DFT results

Calculations on a primary P recoil in GaP (space group No. 216) (144-atom simulation box at 0 K, one trajectory at recoil energy 20.6 eV, 4 bonded Ga neighbours, knock-on along [-0.2 -1 -0.57] at 29° to the direction towards one of them, Ga atom 2.1 Å forward along the recoil axis and 1.1 Å off it) with RPBE on r²SCAN geometries (remark: not checked against measurements; may be off, as a trajectory didn't conserve energy well) yield an excess potential energy ΔE_pot over the pristine lattice at the trajectory's highest-energy snapshot of 15.61 eV.

With r²SCAN molecular dynamics, we obtain for a primary Si recoil in Si2N2O (sinoite structure, c < b < a, PKA with 3 N and 1 O nearest neighbours, 200 atoms at 0 K, launch direction [-0.32 1 -0.84] lying 36° from the nearest bond, closest pass 1.0 Å to the O atom 3.6 Å ahead, a single trajectory at a recoil energy of 61.6 eV) an excess potential energy over the defect-free crystal at t = 36.97 fs of 38.74 eV, an excess potential energy over the defect-free crystal at t = 54.35 fs of 44.81 eV, an excess potential energy over the defect-free crystal at t = 81.57 fs of 42.65 eV, an excess potential energy over the defect-free crystal at t = 122.37 fs of 34.31 eV, an excess potential energy over the defect-free crystal at t = 183.96 fs of 32.47 eV and an excess potential energy over the defect-free crystal at t = 275.04 fs of 26.18 eV.